First-principles data

1. Sm2ThAlC in P42/mmc: DFT-PBEsol full-QHA αV/3 at 300 K (PBEsol) 4.8 ppm/K, PBEsol percentage of the other modes' thermal expansion cancelled at 300 K by phonons that stiffen on expansion 24 %, PBEsol magnitude of the mean linear thermal expansivity at T = 300 K 4.6 ppm/K
2. Mg3ZrHg5 in I4mm: DFT-PBEsol full-QHA αV/3 at 300 K (PBEsol) 26.5 ppm/K, PBEsol percentage of the other modes' thermal expansion cancelled at 300 K by phonons that stiffen on expansion 0.0 %